First-principles data

Crystal  Space group  Case  Theory  Remark  Result
amorphous In-Ga-Zn oxide (In:Ga:Zn = 3:1:1)  -  O atom (neighbours Zn at 1.94 Å (which has 4 O), In at 2.01 Å (5 O), In at 2.10 Å (6 O), Zn at 2.19 Å (4 O); 2.2 Å from the defect) at an O vacancy (charge +2; the missing O was bonded to 2 In, 1 Ga and 1 Zn; nearest metals Zn at 2.1 Å, In at 2.4 Å, Ga at 2.5 Å, In at 2.7 Å and Zn at 3.3 Å)  r2SCAN with half a core hole  such values missed their lab check; a learned potential made the glass; includes a lasting rearrangement of the glass  shift of the onset of the O K-edge absorption (relative to the same atom without the defect) 0.19 eV; shift of the centroid of the O K-edge absorption (relative to the same atom without the defect) -0.01 eV
a shorted capacitor of polar (Pca21) Hf0.5Zr0.5O2 (001) between IrAl(110) electrodes  -  8 cation planes thick, ordered alloy, CsCl-type IrAl strained to fit the film, abrupt single-domain model, polarization counted from cubic fluorite, polarized from bottom to top, with one O moved from the film's outermost layer into the electrode at the bottom interface, one per 79 Å², neutral cell  r2SCAN+rVV10  not checked against measurements; an unfinished lab check has two electrodes in the wrong order  energy to move that O into the electrode 3.03 eV
reaction RuCp(CO)* → Ru(Cp)* + CO* on Ru(0001)  -  -  r2SCAN+rVV10//rev-vdW-DF2  the same calculation in rev-vdW-DF2 missed its lab check  activation barrier from the adsorbed reactant 0.28 eV
Ir(CH2CHCHCH2)Cp adsorbed on Ir(211)  -  -  RPBE//rev-vdW-DF2  the same calculation in rev-vdW-DF2 missed its lab check  formation energy (against Ir(CH2CHCHCH2)Cp(g)) -1.84 eV; formation energy (against Ir(s), CH4(g) and H2(g)) 10.38 eV
amorphous Si3N4 with 4.3 NH2 and 4.3 NH per nm²  -  reaction [C4H10N]H* + RuO4 → [C4H10N]ORuO2(OH)* at a full inhibitor layer of butylamine (bound by BuNH2 → C4H11N*; 1.7 per nm²), 1.16 nm² cell  HSE06-D3(BJ)//r2SCAN+rVV10  not checked against measurements; its edge-sharing tetrahedra may be unusually reactive; its electronic state is in doubt; one patch of a glass that a learned potential made; the slab has a lower form  transition-state energy (relative to the separated reactants) -0.04 eV
monoclinic HfO2  P21/c  vacancy on the oxygen sublattice (V_{O}), oxygen site having 4 hafnium neighbours, mean distance 2.20 Å, excess of spin-up over spin-down worth 0 μB at charge 0 and 1 μB at charge -1  HSE06  such values missed their lab check  relaxation energy (charge 0, from the geometry of charge -1) 0.80 eV; Huang Rhys factor (charge 0, from the geometry of charge -1) 21; effective phonon energy (charge 0, along the 0/-1 configuration coordinate) 29 meV; effective phonon energy (charge -1, along the 0/-1 configuration coordinate) 28 meV
Rh(111) with 6.0×10¹⁴ Cl/cm² on its terrace  -  etch step *RhCl + *Cl → RhCl2(g) (the Rh is an adatom, and takes Cl from the terrace), 0.99 nm² slab cell  rev-vdW-DF2//r2SCAN+rVV10  not checked against measurements; another form of the site takes a further ligand with no barrier; its electronic state is in doubt; r2SCAN+rVV10's magnetism here may be an artefact  reaction energy (to the adsorbed product in its lowest form found) -0.87 eV
CH3CCH on Si-terminated C54-TiSi2(111)  -  -  rev-vdW-DF2  -  shortest bond from adsorbate C to surface Si 1.87 Å; shortest bond from adsorbate C to surface Ti 2.42 Å; C-H bond length within the adsorbate 1.10 Å; longest C-C bond length within the adsorbate 1.51 Å
interstitial N2 in a-InGaZnO4  -  site: beside a void, form at q = 0: N2 molecule, metal bonds: none on either N, EC − EF = 0 eV, reference: N2(g)  r2SCAN  a learned potential made the glass; not checked against measurements; without dispersion; one site in one model; includes a lasting rearrangement of the glass  formation energy (charge 0) 1.10 eV
coherent, periodic (110) multilayer of perovskite-phase SrTiO3 and CaTiO3  -  alternating layers 1 and 1 cation planes thick, unstressed, P42mc structure, pseudocubic setting with a ≤ b  r2SCAN+rVV10  this method missed its lab check; the cell is polar, so this may be a frozen ferroelectric's response; omits the quantum motion that keeps real SrTiO3 non-polar  soft-mode frequency along a 101 cm-1; soft-mode frequency along b 101 cm-1; soft-mode frequency along c 95 cm-1; soft-mode share of the ionic permittivity along a 0.42; soft-mode share of the ionic permittivity along b 0.42; soft-mode share of the ionic permittivity along c 0.35
YPd2Al  P63/mmc  at the r2SCAN equilibrium geometry  LAK  -  product ρλ of resistivity and mean free path (constant mean free path, along a) 10.1 ×10⁻¹⁶ Ω m²; product ρλ of resistivity and mean free path (constant mean free path, along c) 15.0 ×10⁻¹⁶ Ω m²; product ρλ of resistivity and mean free path (constant mean free path, from the conductivity's mean over directions) 11.4 ×10⁻¹⁶ Ω m²
Cu(100) slab, initially bare, with I surface coverage of 11.8 atoms per square nanometre  -  reaction 1/2 I2(g) → I(surface), 1.01 nm² slab cell  RPBE//r2SCAN+rVV10  r2SCAN+rVV10 missed its lab check; a rebuilt layer, which a real surface needn't reach  mean reaction energy (from zero up to this coverage) -0.55 eV; mean reaction energy (from 7.9 per nm² up to this coverage) 0.04 eV